{"formula": "monoclinic ZrO2 (P21/c) alloyed with Ge at 3.12% of the metal sites", "case": "stress-free, one quasi-random Zr31GeO64 cell", "xc": "DFT-PBEsol", "mean static permittivity (at fixed strain)": 20.6, "lowest principal static permittivity (at fixed strain)": 17.1, "middle principal static permittivity (at fixed strain)": 21.2, "highest principal static permittivity (at fixed strain)": 23.4}
{"formula": "beta-Ga2O3", "case": "(H_i–V_O) defect complex, on the O site with 3 Ga neighbours at a mean 1.91 Å, net spin 1 μB at charge +2 and 0 μB at charge +1, in a metastable form at charge +2", "xc": "HSE06 + one-dimensional multiphonon theory", "remark": "one charge is never the lowest (negative U); the pair isn't bound at some charges; other routes probably dominate; such values missed their lab check badly, and real capture can be far faster", "direct multiphonon capture cross-section at 300 K (electron capture at charge +2) [cm²]": 2.7e-23, "direct multiphonon capture cross-section at 450 K (electron capture at charge +2) [cm²]": 9.9e-22, "direct multiphonon capture coefficient at 300 K (electron capture at charge +2) [cm³/s]": 6e-16, "activation energy of the capture cross-section near 300 K (electron capture at charge +2) [eV]": 0.21}
{"formula": "reaction IrCl* + H* → Ir* + HCl* on Ir(111)", "xc": "harmonic transition-state theory on rev-vdW-DF2", "remark": "this method missed its lab check on barriers; only an estimate, as no saddle converged", "log10 of the forward rate constant in s⁻¹ (200 °C, per site at unit coverages)": -8.3, "log10 of the forward rate constant in s⁻¹ (300 °C, per site at unit coverages)": -4.4, "log10 of the forward rate constant in s⁻¹ (400 °C, per site at unit coverages)": -1.7, "log10 of the backward rate constant in s⁻¹ (300 °C, per site at unit coverages)": 12.4}
{"formula": "Si(100)-(2×1), with one F on each dimer atom", "case": "Cl atom (bonded to Si of the surface) of reacted AlCl3 (split into AlCl2F (with F from the slab, on F) and Cl (on Si)), coverage 0.85 per nm²", "xc": "HSE06 ΔSCF on r2SCAN+rVV10 geometries", "remark": "not checked against measurements; other products may be lower", "core-level Cl 2p3/2 binding-energy shift (relative to Cl bonded to Al in gaseous AlCl3) [eV]": -0.98}
{"formula": "Hf0.5Zr0.5O2 (polar orthorhombic Pca2₁) doped with Ca on 3.12% of the cation sublattice and charge-balanced by vacancies on 1.56% of O sites", "case": "clamped to the polar phase's (111) plane at -3% biaxial strain, in its own lowest orientation, one quasi-random Zr16Hf15CaO63 cell", "xc": "DFT-PBEsol", "remark": "not checked against measurements", "energy relative to the polar Pca21 film [meV per formula unit]": -0.4}
{"formula": "substitutional I at a lattice site 2.2 Å below the stepped Rh(211) surface", "xc": "BEEF-vdW on rescaled rev-vdW-DF2 geometries", "remark": "the same calculation in rev-vdW-DF2 missed its lab check on pure metals; metastable, as a structure with a displaced host atom lies over 1 eV lower", "substitution energy (I taken from gaseous HI minus ½ H2, Rh returned to solid Rh) [eV]": 1.99, "segregation energy (from the like site 4.5 Å deep, negative if this site is favored) [eV]": -0.37}
{"formula": "amorphous Si3N4 with 4.3 NH2 and 4.3 NH per nm², carrying the product of N-H* + Ru(C6H6)(chd) → N-Ru(C6H6)(chd·H)*", "case": "H2 adsorbed, 1.16 nm² cell, gas at 10 Pa", "xc": "transition-state theory on ωB97M-V//r2SCAN+rVV10", "remark": "not checked against measurements; one patch of a glass that a learned potential made; the precursor's own reaction is doubtful; the slab has a lower form", "log10 of the equilibrium fractional coverage by the intact molecule, ignoring reactions (250 °C)": -7.4}
{"formula": "gaseous Si(OMe)3(OtBu)", "case": "name: (tert-butoxy)trimethoxysilane", "xc": "ωB97X-D3(BJ)", "Hirshfeld charge on the Si atom [e]": 0.54, "Hirshfeld charge on each methoxo ligand [e]": -0.15, "Hirshfeld charge on the tert-butoxo ligand [e]": -0.12}
{"formula": "TaCl4⁻ + NC4H8 channel of dissociative attachment to TaCl4(NC4H8) in the gas phase", "case": "ligand: pyrrolidino", "xc": "PBE0-D3(BJ)//ωB97X-D3(BJ)", "remark": "not checked against measurements; a ground state's spin is unsure", "thermochemical threshold energy at 0 K [eV]": 1.46}
{"formula": "α-Al2O3", "sg": "R-3c", "case": "F_O center, charge -1, atom: Al with 4 O at 1.86 to 2.42 Å and 1 F at 1.91 Å, 1.5 Å from the defect", "xc": "HSE06 ΔSCF on r2SCAN geometries", "remark": "such values missed their lab check, which had only other elements", "core-level Al 2p binding-energy shift (relative to the perfect crystal) [eV]": -0.93}
{"formula": "InGaZnO4 (amorphous, low density, 4.75 g/cm³)", "case": "O atom (bonded to 1 In and 3 Zn; 3.64 Å from the defect) at interstitial H (charge -1; as a hydroxyl; nearest metals Ga at 2.4 Å, Zn at 2.6 Å, In at 2.8 Å, Zn at 3.3 Å and Zn at 3.4 Å)", "xc": "DFT-r2SCAN", "remark": "such values missed their lab check; a learned potential made the glass; metals trap two of the electrons, and in HSE06 such forms are almost never as stable as charge +1; includes a lasting rearrangement of the glass; the sign means little, as η is near 1", "quadrupole coupling C_Q of ¹⁷O [MHz]": -2.69, "field-gradient asymmetry η": 0.92}
{"formula": "tetragonal Zn11Ca", "sg": "I4_1/amd", "case": "r2SCAN structure", "xc": "PBEsol + Boltzmann transport with a constant relaxation time", "remark": "the same calculation in r2SCAN missed its lab check on Hall coefficients for a constant mean free path; the mean Hall coefficient's sign depends on the scattering that is assumed", "ordinary weak-field Hall coefficient at 295 K (negative if electron-like) (field along a) [×10⁻¹⁰ m³/C]": -1.94, "ordinary weak-field Hall coefficient at 295 K (negative if electron-like) (field along c) [×10⁻¹⁰ m³/C]": -0.091, "ordinary weak-field Hall coefficient at 295 K (negative if electron-like) (averaged over directions) [×10⁻¹⁰ m³/C]": -1.32}
{"formula": "gas-phase reaction ZnMe(NiPr2) → ZnHMe + iPrN=CMe2", "xc": "PBE0-D3(BJ)", "magnitude of the transition state's imaginary frequency [cm-1]": 677, "C-H distance in the transition state (breaking bond) [Å]": 1.631, "Zn-N distance in the transition state (breaking bond) [Å]": 2.055, "Zn-H distance in the transition state (forming bond) [Å]": 1.697}
{"formula": "Hf0.5Zr0.5O2:Sn (polar orthorhombic, Pca2_1) with Sn on 6.25% of cation sites and 3.12% of O sites vacant, the vacancies uncompensated", "case": "stress-free, one quasi-random Hf15Zr15Sn2O62 cell", "xc": "DFT (LDA)", "remark": "not checked against measurements", "mean static permittivity (at fixed strain)": 23.9, "mean optical permittivity": 5.55, "static permittivity along the long axis a (at fixed strain)": 21.4, "static permittivity along b (at fixed strain)": 25.5, "static permittivity along the polar axis c (at fixed strain)": 24.8}
{"formula": "pristine TiN (100) facet", "case": "C atom (bonded to H and 2 N; C-N 1.32 to 1.34 Å) of intact adsorbed 1,2,4-triazole, coverage 0.86 per nm²", "xc": "r2SCAN ΔSCF on r2SCAN+rVV10 geometries", "remark": "its lab check passed, but had no case like this; a charge-transfer final state, so the main line may lie higher", "core-level C 1s binding energy (from the Fermi level, calibrated to one measured line) [eV]": 286.74}
{"formula": "a-SiO2 (4.1 OH/nm²)", "case": "reaction C3H9OSi* + H* → C3H10OSi at a full inhibitor layer of hexamethyldisilazane (bound by SiMe3(NHSiMe3) + H* → SiC3H9* + SiC3H11N; 2.8 per nm²), 1.45 nm² cell", "xc": "transition-state theory on rev-vdW-DF2//r2SCAN+rVV10", "remark": "r2SCAN+rVV10 missed its lab check on layers' densities and losses; a lower path may exist; an unconfirmed saddle; one patch of a glass that a learned potential made; the loss may only thin the layer; the slab has a lower form; with estimated vibrations", "log10 of the net rate per site in s⁻¹, ignoring competing reactions (150 °C)": -3.7, "log10 of the net rate per site in s⁻¹, ignoring competing reactions (250 °C)": -0.4, "log10 of the net rate per site in s⁻¹, ignoring competing reactions (350 °C)": 1.8, "log10 of the net rate per site in s⁻¹, ignoring competing reactions (450 °C)": 3.4}
{"formula": "seventh intermediate in the aqueous cleavage of the Si-N bond of Si(NHSiH3)2F-NHSiH3 (a cluster model of silicon nitride) by water (helped by H2SO4)", "case": "3 further explicit waters, etchant at 1 mol/L, its parts already together, associative path; at this point: adduct", "xc": "B3LYP-D4/C-PCM", "Si-N distance (bond to the leaving group) [Å]": 1.994, "Si-O distance (new bond) [Å]": 1.660, "angle between the new bond and the bond to the leaving group [degrees]": 86}
{"formula": "a-InGaZnO (In:Ga:Zn = 1:3:6)", "case": "O atom (neighbours Ga at 1.91 Å (which has 4 O), Zn at 1.93 Å (4 O), Zn at 2.01 Å (4 O), Zn at 2.11 Å (4 O)), defect-free, quenched sample 4, 1 eV broadening, energy scale calibrated to ZnO's measured peak", "xc": "LAK with a full core hole on r2SCAN geometries", "remark": "not checked against measurements; a learned potential made the glass", "peak cross-section of the O K-edge absorption (1st of 3 peaks) [Mb]": 1.13, "peak cross-section of the O K-edge absorption (2nd of 3 peaks) [Mb]": 0.89, "peak cross-section of the O K-edge absorption (3rd of 3 peaks) [Mb]": 0.50}
{"formula": "clean copper (111) surface", "case": "reaction RuCp2 → C10H9Ru* + H* (by C-H scission; RuCp2 = bis(cyclopentadienyl)ruthenium) at a full inhibitor layer of 3-hexyne (bound by hexyne → C6H9* + ½ H2; 2.7 per nm²), less one molecule per cell,, 1.48 nm² cell, gas at 10 Pa", "xc": "transition-state theory on r2SCAN+rVV10", "remark": "not checked against measurements; an unconfirmed saddle; the inhibitors move aside, over an unknown barrier; with estimated vibrations", "Arrhenius activation energy of the reaction from the adsorbed state (250 °C) [eV]": 1.17, "log10 of the prefactor of the reaction from the adsorbed state in s⁻¹ (250 °C)": 12.7, "log10 of the rate constant of the reaction from the adsorbed state in s⁻¹ (250 °C)": 1.4, "log10 of the reverse rate constant in s⁻¹ (250 °C)": 3.9, "log10 of the reaction probability per collision (250 °C)": -7.3}
{"formula": "4H-SiC(0001) surface with each topmost Si atom terminated by one H", "case": "band of the bend of SiH bonded to three C (8 modes per cell) at the reacting site before the step Si-H* + SiMe3(NMe2) → Si-SiMe3* + HNMe2, 1.0 nm² cell", "xc": "rev-vdW-DF2", "harmonic wavenumber (intensity-weighted mean) [cm-1]": 757}
{"formula": "gas-phase dissociation SiH2(NMe2)⁻ → SiH(NMe2)⁻ + H", "xc": "ωB97M-V//ωB97X-D3(BJ)", "remark": "not checked against measurements", "dissociation energy at 0 K [eV]": 3.22}
{"formula": "the aqueous cleavage of the Si-N bond of SiF3-N(SiH3)2 (a cluster model of silicon nitride) by water (helped by H3PO4)", "case": "3 further explicit waters, etchant at 1 mol/L, associative path", "xc": "r2SCAN-D4/SMD//B3LYP-D4", "remark": "this method missed its lab check", "Gibbs energy of the reactant complex relative to the separated reactants (25 °C) [kJ/mol]": 21.4, "Gibbs energy of the first transition state relative to the separated reactants (Si-O forms, 25 °C) [kJ/mol]": 36.5, "Gibbs energy of the first intermediate relative to the separated reactants (adduct, 25 °C) [kJ/mol]": 13.1, "Gibbs energy of the second intermediate relative to the separated reactants (adduct, 25 °C) [kJ/mol]": 24.3, "Gibbs energy of the third transition state relative to the separated reactants (H transfer, 25 °C) [kJ/mol]": 28.2, "Gibbs energy of the third intermediate relative to the separated reactants (adduct, 25 °C) [kJ/mol]": 8.0}
{"formula": "aqueous cleavage of the Si-Si bond of SiH2-SiH2 in the ring SiH2(SiH2)3 (a cluster model of amorphous silicon) by F⁻", "case": "3 further explicit waters, etchant at 1 mol/L, associative path", "xc": "DLPNO-CCSD(T)/CBS//B3LYP-D4 plus ωB97M-V/SMD solvation", "remark": "this method missed its lab check", "Gibbs energy of the reactant complex relative to the separated reactants (25 °C) [kJ/mol]": 27.5, "Gibbs energy of the first transition state relative to the separated reactants (Si-F forms, 25 °C) [kJ/mol]": 57.4, "Gibbs energy of the first intermediate relative to the separated reactants (adduct, 25 °C) [kJ/mol]": 43.5, "Gibbs energy of the second transition state relative to the separated reactants (Si-Si breaks, 25 °C) [kJ/mol]": 46.2, "Gibbs energy of the second intermediate relative to the separated reactants (with the bond broken and a new group on the center, 25 °C) [kJ/mol]": 39.7, "Gibbs energy of the third intermediate relative to the separated reactants (with the bond broken and a new group on the center, 25 °C) [kJ/mol]": 42.5}
{"formula": "N at the Σ3 (110) twist grain boundary in bcc Mo", "case": "one solute atom per 0.84 nm²", "xc": "RPBE", "remark": "the same calculation in r2SCAN missed its lab check", "segregation energy from an interstitial site in bulk Mo (negative if bound) (most stable site) [eV]": -1.26}
{"formula": "W", "sg": "Im-3m", "case": "free-standing 1.11 nm thick (100) film, 7 atomic layers, 300 K, current along [001]", "xc": "PBEsol + non-self-consistent spin-orbit coupling on rescaled r2SCAN geometries", "remark": "not checked against measurements; the relaxation wasn't fully converged; functionals differ widely on its moments", "ballistic conductance per width (Fermi level shifted by -0.2 eV) [G₀/nm]": 7.46, "ballistic conductance per width (Fermi level shifted by -0.1 eV) [G₀/nm]": 8.87, "ballistic conductance per width (Fermi level shifted by +0.1 eV) [G₀/nm]": 8.98, "ballistic conductance per width (Fermi level shifted by +0.2 eV) [G₀/nm]": 10.4}
{"formula": "Zr-substituted perovskite CaTiO3 (2 Zr on Ti sites per 8 formula units)", "case": "one quasi-random cell, stress-free, space group P21", "xc": "DD-PBE0 on r2SCAN+rVV10 geometries", "remark": "not checked against measurements; functionals give different space groups", "calculated band gap [eV]": 4.20}
{"formula": "isolated Ti adatom on a free-standing β-As monolayer", "xc": "r2SCAN+rVV10", "remark": "such values missed their lab check", "transition level above valence band (0/-1) [eV]": 1.82, "transition level below conduction band (0/-1) [eV]": 0.10, "transition level relative to the vacuum level (0/-1) [eV]": -3.85}
{"formula": "surface decomposition of TiF2* to TiF* + F* on the Si termination of TiSi2(111) in the C54 phase", "xc": "harmonic transition-state theory on r2SCAN+rVV10//rev-vdW-DF2", "remark": "the same calculation in rev-vdW-DF2 missed its lab check on barriers", "log10 of the forward rate constant in s⁻¹ (200 °C)": 7.8, "log10 of the forward rate constant in s⁻¹ (300 °C)": 8.6, "log10 of the forward rate constant in s⁻¹ (400 °C)": 9.1, "log10 of the backward rate constant in s⁻¹ (300 °C, per site at unit coverages)": 9.5}
{"formula": "F⁻ production by DEA to gas-phase C3F6 with CF2CFCF2 as the neutral fragment", "case": "parent molecule: hexafluoropropene", "xc": "PBE0-D3(BJ)//ωB97X-D3(BJ)", "remark": "not checked against measurements", "thermochemical threshold energy at 0 K [eV]": 1.58}
{"formula": "orthorhombic antipolar HfO2 (space group No. 61, Pbca) containing lead on 3.12% of its cation sites and charge-balancing oxygen vacancies on 1.56% of its O sites", "case": "stress-free, one quasi-random Hf31PbO63 cell", "xc": "r2SCAN+rVV10", "mean Bader charge of Pb [e]": 1.37, "mean Bader charge of Hf [e]": 2.73, "mean Bader charge of O [e]": -1.36}
{"formula": "aqueous cleavage of the Si-Si bond of Si(AsH2)(SiH3)(OH)-SiH3 (a cluster model of silicon with arsenic) by OH⁻", "case": "3 further explicit waters, etchant at 1 mol/L, associative path", "xc": "ωB97M-V/C-PCM//B3LYP-D4", "remark": "this method missed its lab check", "Gibbs energy of the product complex relative to the separated reactants (25 °C) [kJ/mol]": -107.6}
{"formula": "gas-phase reaction Al(acac)(CH3)2 → Al(CH3)2 + acac", "case": "acac: acetylacetonate", "xc": "a collision-limit estimate on ωB97M(2)//PBE0-D3(BJ) with Lindemann falloff", "remark": "not checked against measurements", "log10 of an upper bound on the rate constant in s⁻¹ (300 °C, in 100 Pa of N2)": -31.7}